Computed values

crystal; case; method; total net spin on gallium atoms [electrons]; total net spin on lithium atoms [electrons]; total net spin on nitrogen atoms [electrons]; total net spin on scandium atoms [electrons]
GaN; Li_Ga-Sc_Ga associate, charge state 0, S = 1, approximately Cs symmetry; PBEsol on HSE06 geometries; 0.00; 0.04; 1.94; 0.02